[r2SCAN+rVV10 on rev-vdW-DF2 geometries] bare Al(111), ordered monolayer of the amine C12H27N (R-NH2 → RNH2*, R = dodecyl) (remark: not checked against measurements; a thicker slab binds a little more weakly; a small difference, which magnifies errors): reaction energy ΔEr per molecule inserted into the monolayer (from 3.63 to 4.15 molecules/nm², negative if downhill) = -1.1 eV, reaction energy ΔEr per molecule inserted into the monolayer (from 4.15 to 4.84 molecules/nm², negative if downhill) = -1.1 eV
[optB88-vdW on rev-vdW-DF2 geometries] clean rutile TiO₂(110) slab, ordered monolayer of the phosphonic acid C12H11O3P (R-PO(OH)2 → RPO3H* + H*, R = biphenyl-4-yl, H* on a surface anion) (remark: not checked against measurements; sensitive to the slab's thickness; a small difference, which magnifies errors; at one density or more, protons moved, so the layer isn't quite the equation's product): reaction energy ΔEr per molecule inserted into the monolayer (from 2.61 to 3.49 molecules/nm², negative if downhill) = -3.0 eV
[rev-vdW-DF2] bare Rh(111) substrate, ordered monolayer of the amine C8H19N (R-NH2 → RNH2*, R = octyl) (remark: not checked against measurements; a small difference, which magnifies errors): reaction energy ΔEr per molecule inserted into the monolayer (from 4.02 to 4.60 molecules/nm², negative if downhill) = -0.7 eV, reaction energy ΔEr per molecule inserted into the monolayer (from 4.60 to 5.36 molecules/nm², negative if downhill) = -1.2 eV
[BEEF-vdW on rev-vdW-DF2 geometries] bare Co(0001) substrate, ordered monolayer of the carboxylic acid C7HF5O2 (R-COOH → RCOO* + ½ H2, R = pentafluorophenyl) (remark: not checked against measurements; a small difference, which magnifies errors): reaction energy ΔEr per molecule inserted into the monolayer (from 2.72 to 3.17 molecules/nm², negative if downhill) = -1.9 eV, reaction energy ΔEr per molecule inserted into the monolayer (from 3.17 to 3.81 molecules/nm², negative if downhill) = -1.5 eV
[r2SCAN+rVV10 on rev-vdW-DF2 geometries] uncoated GaN(10-10) substrate, ordered monolayer of the phosphonic acid C11H25O4P (R-PO(OH)2 → RPO3H* + H*, R = 11-hydroxyundecyl, H* on a surface anion) (remark: not checked against measurements; a small difference, which magnifies errors; at one density or more, protons moved, so the layer isn't quite the equation's product): reaction energy ΔEr per molecule inserted into the monolayer (from 2.43 to 3.04 molecules/nm², negative if downhill) = -7.1 eV, reaction energy ΔEr per molecule inserted into the monolayer (from 3.04 to 4.06 molecules/nm², negative if downhill) = -2.8 eV
[r2SCAN+rVV10 on rev-vdW-DF2 geometries] uncoated RuAl(110) substrate, ordered monolayer of the alkyne C8H6 (R-C≡CH → RCC* + ½ H2, R = phenyl) (remark: not checked against measurements; r2SCAN+rVV10's magnetism here may be an artefact; a small difference, which magnifies errors): reaction energy ΔEr per molecule inserted into the monolayer (from 3.19 to 3.99 molecules/nm², negative if downhill) = -3.0 eV
[rev-vdW-DF2] pristine (001) facet of monoclinic-phase ZrO₂, ordered monolayer of the phosphonic acid C18H39O3P (R-PO(OH)2 → RPO3H* + H*, R = octadecyl, H* on a surface anion) (remark: not checked against measurements; the surface may rebuild to a lower form; a small difference, which magnifies errors; at one density or more, includes a rearrangement of the surface; at one density or more, protons moved, so the layer isn't quite the equation's product): reaction energy ΔEr per molecule inserted into the monolayer (from 2.48 to 3.73 molecules/nm², negative if downhill) = -4.2 eV
[rev-vdW-DF2] clean rutile SnO₂(110) slab, ordered monolayer of the thiol C11H24OS (R-SH → RS* + H*, R = 11-hydroxyundecyl, H* on a surface anion) (remark: not checked against measurements; sensitive to the slab's thickness; a small difference, which magnifies errors): reaction energy ΔEr per molecule inserted into the monolayer (from 2.33 to 3.11 molecules/nm², negative if downhill) = -2.6 eV, reaction energy ΔEr per molecule inserted into the monolayer (from 3.11 to 4.66 molecules/nm², negative if downhill) = -1.0 eV
[rev-vdW-DF2] pristine (-111) facet of monoclinic-phase HfO₂, ordered monolayer of the carboxylic acid C12H25NO2 (R-COOH → RCOO* + H*, R = 11-aminoundecyl, H* on a surface anion) (remark: not checked against measurements; a small difference, which magnifies errors): reaction energy ΔEr per molecule inserted into the monolayer (from 2.29 to 4.58 molecules/nm², negative if downhill) = -2.7 eV